Computed values

| compound | symmetry | method | formation energy per atom [eV per atom] |
|---|---|---|---|
| TiNb3 | Fm-3m, No. 225 | r2SCAN | 0.04 |
| Al2GeTe | I-42d, No. 122 | r2SCANh | -0.29 |